DFT results

LuSc2Te3 (space group P63/mmc)
functional: r²SCAN
width of the hyperbolic energy window: 0.00 eV
C* value in CIELAB colour space: 26
L*: 55
CIELAB a*: 25
b*: 8
minimum principal-axis plasma energy ħω_p,min: 2.86 eV

TlYSe$_2$ (space group P6$_3$/mmc, #194)
functional: r2SCAN+rVV10
volume: 29 A^3/atom